Calculated properties

* Pd3Ni5 (Pm, #6): AM05 density of states within about 0.4 eV of the Fermi level 1.629 states/eV per atom, spin polarisation near the Fermi level -64.02 %, largest spin moment on one atom 0.751 μB
* NiSnSb2 (R3m, #160), In_Ni, substitution level 1/7: DFT-LDA density of states within about 0.4 eV of the Fermi level 0.462 states/eV per atom
* bcc Fe (Im-3m), Ag substituting for Fe, 1 in 32: DFT (PBE) density of states within about 0.4 eV of the Fermi level 0.964 states/eV per atom, spin polarisation near the Fermi level 11.72 %, largest spin moment on one atom 2.323 μB
* SnGe2 (P3m1, #156), Al_Ge (next to 4 Sn), substitution level 1/16: DFT (PBE) density of states within about 0.4 eV of the Fermi level 0.149 states/eV per atom
* TaNbAl6 (C2/m, #12), neutral Va_Al (next to 8 Al, 2 Nb and 2 Ta), 24 atoms/cell: AM05 density of states within about 0.4 eV of the Fermi level 0.359 states/eV per atom
* Si2CGe (Pm), neutral Ge vacancy (site 2 of 2), 32-atom cell: DFT (PBEsol) density of states within about 0.4 eV of the Fermi level 0.202 states/eV per atom
* SnC (tin carbide) (Fm-3m, #225), Ga_Sn, substitution level 1/16: PBE+D3 (remark: doubtful) density of states within about 0.4 eV of the Fermi level 0.402 states/eV per atom
* Ru2Cu3Al5 (P4/mmm, #123), Sn_Al (next to 6 Al and 8 Ru), substitution level 1/20: DFT (PBE) (remark: doubtful) density of states within about 0.4 eV of the Fermi level 0.305 states/eV per atom
* SnSiGe2 (R3m, #160), B_Si (site 2 of 2), substitution level 1/8: r2SCAN meta-GGA density of states within about 0.4 eV of the Fermi level 0.086 states/eV per atom
* TiSe2 (titanium diselenide), Bi_Ti in a sheet, with 25% bismuth: DFT (PBE) (remark: doubtful) density of states within about 0.4 eV of the Fermi level 0.361 states/eV per atom
* PdTaNbS6 (Cm), neutral S interstitial, 27-atom cell: PBE+D3(BJ) density of states within about 0.4 eV of the Fermi level 0.199 states/eV per atom
* YCd4SbS3O (Pmmm, #47): DFT (PBEsol) density of states within about 0.4 eV of the Fermi level 0.161 states/eV per atom
* NbW2MoSe8 (Pmm2, #25), neutral Va_Se (site 1 of 4), 24 atoms/cell: rSCAN (remark: doubtful) density of states within about 0.4 eV of the Fermi level 0.314 states/eV per atom
* NiAuIn2 (C2/m, #12): DFT (PBE) density of states within about 0.4 eV of the Fermi level 0.409 states/eV per atom
* La4CuNiO8 (Cmmm): PBE+U (remark: doubtful) density of states within about 0.4 eV of the Fermi level 0.168 states/eV per atom, spin polarisation near the Fermi level -16.89 %, energy of mixing from La2CuO4 and La2NiO4 in the I4/mmm structure -22.97 meV/atom
* Ge2SiC (P3m1, #156), neutral C_i, 36 atoms/cell: DFT (PBE) density of states within about 0.4 eV of the Fermi level 0.235 states/eV per atom
* Ti4Nb3Al9 (P4/mmm): optB88-vdW density of states within about 0.4 eV of the Fermi level 0.638 states/eV per atom
* NbWS3Se (P3m1, #156), Bi_Nb, substitution level 1/4: GFN1-xTB (tight binding) density of states within about 0.4 eV of the Fermi level 0.520 states/eV per atom
* IrPtGe2 (100) surface (Pmn2_1, #31), t_film = 5.5 Å: SCAN density of states within about 0.4 eV of the Fermi level 0.422 states/eV per atom
* Mg4Ir10CoNiB4 (P4/m, #83): DFT (PBEsol) density of states within about 0.4 eV of the Fermi level 0.606 states/eV per atom, spin polarisation near the Fermi level -13.49 %, largest spin moment on one atom 1.783 μB, energy of mixing from Mg2Ir5NiB2 and Mg2Ir5CoB2 in the P4/mbm structure 0.279 meV/atom
* TaMo2ReS4Te4 (Pm): PBE+D3(BJ) density of states within about 0.4 eV of the Fermi level 0.321 states/eV per atom, energy of mixing from Mo3ReS4Te4 and Ta3ReS4Te4 in the Pm structure -19.96 meV/atom
* hcp rhenium, Mo_Re, substitution level 1/36: r2SCAN meta-GGA density of states within about 0.4 eV of the Fermi level 0.810 states/eV per atom
* YSc3B8 (P6/mmm, #191), C_B (site 1 of 2), substitution level 1/16: LAK density of states within about 0.4 eV of the Fermi level 0.260 states/eV per atom
* WMo3N4 (P-3m1), neutral W vacancy, 32-atom cell: DFT (PBE) density of states within about 0.4 eV of the Fermi level 0.397 states/eV per atom